With DFT-LDA, we obtain for rutile-type TiO2 with 1 substitutional Y on the Ti sublattice and 1 interstitial Li per 8-formula-unit cell (lowest-energy arrangement identified, zero stress, space group P1, ideal rutile cell setting with a ≤ b) (remark: the same calculation in PBEsol on the r2SCAN+rVV10 structure missed its lab check) a clamped-ion permittivity ε∞,a of 5.87, an ion-clamped dielectric constant along b of 6.10 and an optical-frequency dielectric constant for E ∥ c of 7.12. With DFT-LDA, we obtain for the perovskite compound BaSnO3 ((001) film at +2% biaxial strain, space group Fmmm, pseudocubic axes a ≤ b) (remark: the same calculation in PBEsol on the r2SCAN+rVV10 structure missed its lab check; its symmetry isn't settled) a clamped-ion permittivity ε∞,a of 4.99, an ion-clamped dielectric constant along b of 5.01 and an optical-frequency dielectric constant for E ∥ c of 4.93. Calculations on the Ruddlesden-Popper form of Sr3Zr2O7 (SG Cmc21, stress = 0, ideal RP axes a ≤ b) with DFT-LDA (remark: the same calculation in PBEsol on the r2SCAN+rVV10 structure missed its lab check) yield a clamped-ion permittivity ε∞,a of 4.39, an ion-clamped dielectric constant along b of 4.39 and an optical-frequency dielectric constant for E ∥ c of 4.33. Calculations on rutile TiO2 with 4 O replaced by F and 1 titanium vacancy in a supercell of 16 formula units (lowest-energy arrangement identified, zero stress, space group P1, ideal rutile cell setting with a ≤ b) with PBEsol on r2SCAN+rVV10 geometries (remark: this method missed its lab check) yield a clamped-ion permittivity ε∞,a of 6.44, an ion-clamped dielectric constant along b of 6.50 and an optical-frequency dielectric constant for E ∥ c of 7.61. Calculations on rutile TiO2 with 2 Sc for Ti and 1 Mo for Ti in 8 formula units (lowest arrangement found, stress-free, space group Imm2, the ideal rutile cell's axes a ≤ b) with PBEsol on r2SCAN+rVV10 geometries (remark: this method missed its lab check) yield a clamped-ion permittivity ε∞,a of 6.00, an ion-clamped dielectric constant along b of 6.00 and an optical-frequency dielectric constant for E ∥ c of 6.72. Calculations on a (111) superlattice of rock-salt MgO and BeO (1 and 1 cation planes in turn, stress-free, space group R32, pseudocubic axes a ≤ b ≤ c) with PBEsol on r2SCAN+rVV10 geometries (remark: this method missed its lab check; the rock-salt cell is probably only metastable; the structure is a saddle, not a minimum) yield a clamped-ion permittivity ε∞,a of 3.39, an ion-clamped dielectric constant along b of 3.39 and an optical-frequency dielectric constant for E ∥ c of 3.39. Calculations on perovskite SrTiO3:Bi,Na (1 Bi_Sr + 1 Na_Sr per 4 f.u.) (lowest in energy of the configurations tested, no applied stress, space group Pm, referred to pseudocubic axes a ≤ b ≤ c) with DFT-LDA (remark: the same calculation in PBEsol on the r2SCAN+rVV10 structure missed its lab check) yield a clamped-ion permittivity ε∞,a of 6.36, an ion-clamped dielectric constant along b of 6.44 and an optical-frequency dielectric constant for E ∥ c of 6.20. With DFT-LDA, we obtain for the perovskite compound GdScO3 ((001)-oriented film under -3% biaxial strain, space group P21/m, pseudocubic setting with a ≤ b) (remark: the same calculation in PBEsol on the r2SCAN+rVV10 structure missed its lab check) a clamped-ion permittivity ε∞,a of 4.99, an ion-clamped dielectric constant along b of 4.70 and an optical-frequency dielectric constant for E ∥ c of 4.99. Calculations on perovskite SrTiO3 with 1 Ca for Ti and 1 O vacancy in 4 formula units (lowest arrangement found, stress-free, space group Cm, pseudocubic axes a ≤ b ≤ c) with DFT (PBEsol) (remark: the same calculation in PBEsol on the r2SCAN+rVV10 structure missed its lab check; the perovskite cell is partly reconstructed) yield a clamped-ion permittivity ε∞,a of 4.83, an ion-clamped dielectric constant along b of 4.77 and an optical-frequency dielectric constant for E ∥ c of 4.53. With DFT (PBEsol), we obtain for rutile TiO2 with 2 Ti replaced by Nd and 1 oxygen vacancy in a supercell of 8 formula units (lowest-energy arrangement identified, zero stress, space group P1, ideal rutile cell setting with a ≤ b) (remark: the same calculation in PBEsol on the r2SCAN+rVV10 structure missed its lab check; the rutile cell is partly reconstructed) a clamped-ion permittivity ε∞,a of 5.03, an ion-clamped dielectric constant along b of 4.95 and an optical-frequency dielectric constant for E ∥ c of 5.49. With DFT-LDA, we obtain for a rutile-type TiO2–SnO2 superlattice with (100) interfaces (alternating 3 and 3 cation layers, zero stress, space group P2, axes of the ideal rutile cell) (remark: the same calculation in PBEsol on the r2SCAN+rVV10 structure missed its lab check) a clamped-ion permittivity ε∞,a of 5.30, an ion-clamped dielectric constant along b of 5.63 and an optical-frequency dielectric constant for E ∥ c of 6.13. With DFT (PBEsol), we obtain for La/Al co-doped SrTiO3 perovskite (1 La replacing Sr and 1 Al replacing Ti per 4 f.u.) (most stable of the configurations considered, (001) layer under +2% equibiaxial strain, sp. gr. P1, a ≤ b (pseudocubic)) (remark: the same calculation in PBEsol on the r2SCAN+rVV10 structure missed its lab check; for one orientation of the dopants) a clamped-ion permittivity ε∞,a of 5.56, an ion-clamped dielectric constant along b of 5.60 and an optical-frequency dielectric constant for E ∥ c of 5.67. Calculations on a rutile cell of 8 TiO2 formula units in which hafnium replaces 1 of the titanium atoms ((110)-oriented film, pseudomorphic on RuO2, P1 symmetry, axes of the ideal rutile cell with a ≤ b) with DFT-LDA (remark: the same calculation in PBEsol on the r2SCAN+rVV10 structure missed its lab check; for one orientation of the dopants) yield a clamped-ion permittivity ε∞,a of 7.31, an ion-clamped dielectric constant along b of 7.30 and an optical-frequency dielectric constant for E ∥ c of 8.25. Calculations on rutile TiO2 (stress-free, space group P42/mnm, the ideal rutile cell's axes a ≤ b) with PBEsol on r2SCAN+rVV10 geometries (remark: this method missed its lab check) yield a clamped-ion permittivity ε∞,a of 7.40, an ion-clamped dielectric constant along b of 7.40 and an optical-frequency dielectric constant for E ∥ c of 8.86. Calculations on Hf-substituted perovskite CaTiO3 (6 Hf on Ti sites per 8 formula units) (one SQS realization, zero-stress geometry, s.g. P1, a ≤ b ≤ c in pseudocubic notation) with DFT-LDA (remark: the same calculation in PBEsol on the r2SCAN+rVV10 structure missed its lab check) yield a clamped-ion permittivity ε∞,a of 4.77, an ion-clamped dielectric constant along b of 4.83 and an optical-frequency dielectric constant for E ∥ c of 4.74. Calculations on the perovskite compound CaGeO3 (space group Pnma, zero stress, pseudocubic axes with a ≤ b ≤ c) with DFT-LDA (remark: the same calculation in PBEsol on the r2SCAN+rVV10 structure missed its lab check) yield a clamped-ion permittivity ε∞,a of 4.38, an ion-clamped dielectric constant along b of 4.42 and an optical-frequency dielectric constant for E ∥ c of 4.42. With r2SCAN+rVV10, we obtain for rutile TiO2 ((100) film strained 25% of the way to the lattice of MoO2, space group Pnnm, the ideal rutile cell's axes) (remark: not checked against measurements; from finite fields, so perhaps 2-3% low) a clamped-ion permittivity ε∞,a of 6.23, an ion-clamped dielectric constant along b of 6.29 and an optical-frequency dielectric constant for E ∥ c of 7.61. With r2SCAN+rVV10, we obtain for the Ruddlesden-Popper form of Ba2HfO4 (film orientation: (001), biaxial strain: +2%, space group: I4/mmm, axes: ideal Ruddlesden-Popper cell with a ≤ b) (remark: not checked against measurements; functionals give different space groups; from finite fields, so perhaps 2-3% low) a clamped-ion permittivity ε∞,a of 4.00, an ion-clamped dielectric constant along b of 4.00 and an optical-frequency dielectric constant for E ∥ c of 4.17. Calculations on the perovskite compound LaAlO3 ((111) layer biaxially strained by +2%, R-3c space group, pseudocubic axes a, b, c sorted from shortest to longest) with DFT-LDA (remark: the same calculation in PBEsol on the r2SCAN+rVV10 structure missed its lab check) yield a clamped-ion permittivity ε∞,a of 4.73, an ion-clamped dielectric constant along b of 4.73 and an optical-frequency dielectric constant for E ∥ c of 4.73. Calculations on rutile TiO2 with 2 Ti replaced by Sc and 1 oxygen vacancy in a supercell of 8 formula units (lowest-energy configuration found, zero stress, space group Imm2, ideal rutile axes a ≤ b) with PBEsol on r2SCAN+rVV10 geometries (remark: this method missed its lab check) yield a clamped-ion permittivity ε∞,a of 5.77, an ion-clamped dielectric constant along b of 5.77 and an optical-frequency dielectric constant for E ∥ c of 6.44. Calculations on perovskite BaTiO3:Y,Nb (1 Y_Ti + 1 Nb_Ti per 8 f.u.) (lowest-energy configuration found, zero stress, space group Cm, pseudocubic axes with a ≤ b ≤ c) with PBEsol on r2SCAN+rVV10 geometries (remark: this method missed its lab check) yield a clamped-ion permittivity ε∞,a of 5.46, an ion-clamped dielectric constant along b of 5.46 and an optical-frequency dielectric constant for E ∥ c of 5.25. Calculations on rutile TiO2 with 1 Zn for Ti and 1 O vacancy in 8 formula units (lowest arrangement found, stress-free, space group Cm, the ideal rutile cell's axes a ≤ b) with PBEsol on r2SCAN+rVV10 geometries (remark: this method missed its lab check) yield a clamped-ion permittivity ε∞,a of 6.31, an ion-clamped dielectric constant along b of 6.31 and an optical-frequency dielectric constant for E ∥ c of 7.10. Calculations on a rutile TiO2 supercell (8 formula units) with 1 Al substituting for Ti and 1 F for O (most stable configuration found, (110)-oriented film, 0% in-plane biaxial strain, Cm symmetry, axes of the ideal rutile cell, a ≤ b) with DFT (PBEsol) (remark: the same calculation in PBEsol on the r2SCAN+rVV10 structure missed its lab check) yield a clamped-ion permittivity ε∞,a of 6.25, an ion-clamped dielectric constant along b of 6.25 and an optical-frequency dielectric constant for E ∥ c of 7.35. Calculations on the perovskite compound SrTiO3 ((111) film at +1% biaxial strain, space group Cc, pseudocubic axes a ≤ b ≤ c) with r2SCAN+rVV10 (remark: not checked against measurements; from finite fields, so perhaps 2-3% low) yield a clamped-ion permittivity ε∞,a of 5.42, an ion-clamped dielectric constant along b of 5.46 and an optical-frequency dielectric constant for E ∥ c of 5.42. Calculations on a (111) superlattice of perovskite SrTiO3 and BaZrO3 (3 and 1 cation planes in turn, stress-free, space group R3, pseudocubic axes a ≤ b ≤ c) with PBEsol on r2SCAN+rVV10 geometries (remark: this method missed its lab check) yield a clamped-ion permittivity ε∞,a of 5.90, an ion-clamped dielectric constant along b of 5.89 and an optical-frequency dielectric constant for E ∥ c of 5.89. With DFT (PBEsol), we obtain for (Ca, Ta) co-doped rutile TiO2 with 1 Ca and 2 Ta on Ti sites in 8 formula units (most stable ordering identified (Cm), optimized at zero stress, undistorted rutile axes labeled so that a ≤ b) (remark: the same calculation in PBEsol on the r2SCAN+rVV10 structure missed its lab check) a clamped-ion permittivity ε∞,a of 5.99, an ion-clamped dielectric constant along b of 5.99 and an optical-frequency dielectric constant for E ∥ c of 6.70. Calculations on perovskite SrZrO3 ((001) film at +2% biaxial strain, space group Pnma, pseudocubic axes a ≤ b) with DFT-LDA (remark: the same calculation in PBEsol on the r2SCAN+rVV10 structure missed its lab check) yield a clamped-ion permittivity ε∞,a of 4.69, an ion-clamped dielectric constant along b of 4.69 and an optical-frequency dielectric constant for E ∥ c of 4.63. Calculations on Ba-substituted perovskite SrTiO3 (1 Ba on Sr sites per 4 formula units) (film with 0% biaxial strain in the (001) plane, Pm symmetry, pseudocubic frame with a ≤ b) with DFT (PBEsol) (remark: the same calculation in PBEsol on the r2SCAN+rVV10 structure missed its lab check; for one orientation of the dopants) yield a clamped-ion permittivity ε∞,a of 6.14, an ion-clamped dielectric constant along b of 6.14 and an optical-frequency dielectric constant for E ∥ c of 6.19. With PBEsol on r2SCAN+rVV10 geometries, we obtain for a (100) superlattice of rutile TiO2 and SiO2 (1 and 3 cation planes in turn, stress-free, space group P2/m, the ideal rutile cell's axes) (remark: this method missed its lab check) a clamped-ion permittivity ε∞,a of 4.27, an ion-clamped dielectric constant along b of 4.40 and an optical-frequency dielectric constant for E ∥ c of 5.23. Calculations on Zr-substituted perovskite BaTiO3 (2 Zr on Ti sites per 8 formula units) (solid solution modeled by a single SQS, zero applied stress, Cm space group, a ≤ b ≤ c in pseudocubic notation) with PBEsol on r2SCAN+rVV10 geometries (remark: this method missed its lab check) yield a clamped-ion permittivity ε∞,a of 5.60, an ion-clamped dielectric constant along b of 5.60 and an optical-frequency dielectric constant for E ∥ c of 5.29. With PBEsol on r2SCAN+rVV10 geometries, we obtain for rutile TiO2 ((111) film strained 25% of the way to the lattice of SnO2, space group C2, the ideal rutile cell's axes a ≤ b) (remark: this method missed its lab check; its symmetry isn't settled) a clamped-ion permittivity ε∞,a of 7.22, an ion-clamped dielectric constant along b of 7.22 and an optical-frequency dielectric constant for E ∥ c of 8.81. With DFT (PBEsol), we obtain for rutile TiO2 with 2 Ti replaced by Al and 1 oxygen vacancy in a supercell of 12 formula units (most favorable arrangement found, cell and ions relaxed, space group Pm, axes referred to ideal rutile, a ≤ b) (remark: the same calculation in PBEsol on the r2SCAN+rVV10 structure missed its lab check) a clamped-ion permittivity ε∞,a of 6.08, an ion-clamped dielectric constant along b of 6.08 and an optical-frequency dielectric constant for E ∥ c of 7.30.